{"formula": "cubic MgTaZn2", "sg": "No. 225", "xc": "TPSS", "theoretical band gap Eg [eV]": 0.00}
{"formula": "hexagonal SrPt3In2", "sg": "No. 191", "case": "on the lattice of SrPt3Al2", "xc": "HISS", "theoretical band gap Eg [eV]": 0.00}
{"formula": "K2NiF4-type Ca2SiO4", "xc": "HSE06 hybrid DFT", "theoretical band gap Eg [eV]": 6.12}
{"formula": "rhombohedral ZnHg4Te5", "sg": "No. 160", "xc": "HISS", "theoretical band gap Eg [eV]": 0.55}
{"formula": "tetragonal Mg5CdO6", "sg": "No. 123", "case": "on the lattice of Mg5ZnO6", "xc": "WC", "theoretical band gap Eg [eV]": 1.67}
{"formula": "tetragonal CuAuZnSnSe4", "sg": "No. 82", "xc": "r2SCAN meta-GGA", "theoretical band gap Eg [eV]": 0.00}
{"formula": "hexagonal Ta5WN6", "sg": "No. 174", "xc": "GGA-PBEsol", "theoretical band gap Eg [eV]": 0.00}
{"formula": "trigonal TaZr2S6", "sg": "No. 164", "case": "on the lattice of TaZr2Se6", "xc": "r2SCAN+D3(BJ)", "theoretical band gap Eg [eV]": 0.00}